DFT results

r2SCAN run on a Ga vacancy near the interface of pseudomorphic Al0.25Ga0.75N on GaN(0001), 4.2 Å into the Al0.25Ga0.75N from interface 1, the Ga face, (0001), of GaN against Al0.25Ga0.75N, at a site bonded to 4 N (remark: one site in one model; the defect moves or rebonds away from this site; not converged with the cell's size; the same calculation in HSE06 missed its lab check) finished: Fermi level position above the GaN VBM where the stable charge state changes between +3 and 0 = 0.05 eV
TASK run on a Ga vacancy with added 3 H near the interface of Al2SiO5 on GaN(0001), 3.5 Å into the GaN from interface 1, the Ga face, (0001), of GaN against Al2SiO5 (remark: one site in one model; one charge is only metastable; includes a wider rearrangement of the stack; an unsure charge correction; its depth differs with its charge; the same calculation in HSE06 missed its lab check) finished: Fermi level position above the GaN VBM where the stable charge state changes between +2 and +1 = -1.77 eV
HISS run on complex of one nitrogen vacancy and 2 hydrogen atoms near the interface of Si₃N₄ on the polar surfaces of GaN, 6.0 Å from the Si₃N₄/N-face GaN(0001̄) interface (interface 2), on the GaN side (remark: one site in one model; a metastable level in HSE06; the same calculation in HSE06 missed its lab check) finished: Fermi level position above the GaN VBM where the stable charge state changes between +1 and 0 = 3.90 eV, Fermi level position above the GaN VBM where the stable charge state changes between 0 and -1 = 3.53 eV
HSE06 run on Si on Ga's site with added H near the interface of Al2O3 on GaN(0001), 0.9 Å from the Al₂O₃/Ga-face GaN(0001) interface (interface 1), on the GaN side (remark: one site in one model; one charge is only metastable; the passivant doesn't stay bonded at the defect; this method missed its lab check) finished: Fermi level position above the GaN VBM where the stable charge state changes between +2 and +1 = 4.25 eV
HISS run on near-interfacial oxygen vacancy in the HfO₂/GaN(0001) system, interface 1 between GaN (Ga face, (0001)) and amorphous HfO₂, 0.8 Å into the HfO₂, mixed site with 1 Ga and 2 Hf neighbours (remark: one site in one model; one charge is only metastable; the glass itself may hold the carrier; includes a wider rearrangement of the stack; not converged with the cell's size; the same calculation in HSE06 missed its lab check) finished: Fermi level position above the GaN VBM where the stable charge state changes between 0 and -1 = 5.02 eV, Fermi level position above the GaN VBM where the stable charge state changes between 0 and -2 = 4.91 eV
HSE06 run on dangling bond on a Ga atom bonded to three N, with S added, near the interface of SiO₂ on the polar orientations of GaN, 0.7 Å from the SiO₂/Ga-face GaN(0001) interface (interface 1), on the GaN side (remark: one site in one model; a lower structure may be missing; the passivant also bonds to other atoms; this method missed its lab check) finished: Fermi level position above the GaN VBM where the stable charge state changes between +1 and -1 = 1.93 eV
HISS run on an N vacancy near the interface of pseudomorphic Al0.5Ga0.5N on GaN(0001), 6.0 Å into the Al0.5Ga0.5N from interface 1, the Ga face, (0001), of GaN against Al0.5Ga0.5N, at a site bonded to 2 Al + 2 Ga (remark: one site in one model; a metastable level in HSE06; the same calculation in HSE06 missed its lab check) finished: Fermi level position above the GaN VBM where the stable charge state changes between +3 and +2 = 1.21 eV, Fermi level position above the GaN VBM where the stable charge state changes between +2 and +1 = 1.06 eV